DFT results

Si: silicon with 2 Si added, in charge state +2, structure 4d6a33; r2SCAN; energy from the start: -0.86 eV
HfO2: the (−111) surface of monoclinic HfO2 with 4 H added and 1 O removed, structure 858d87; r2SCAN; energy from the start: -0.81 eV